crystal & symmetry & system & method & result \\
\hline
Co$_{2}$AlSi$_{2}$ & P-3m1 & (0001) surface plane, 9.3 Å slab & PBE & surface energy 1.60 J/m2 \\
LiSbTe$_{2}$ & R-3m & (11-20) surface plane, 8.5 Å slab & PBEsol & electron affinity 4.06 eV \\